{"compound": "PbReO₄Cl", "space_group": "P3m1", "method": "r²SCAN, static, by perturbation theory", "static powder SHG coefficient [pm/V]": 10.33, "maximum co-polarised NLO coefficient d in the static limit [pm/V]": 15.52}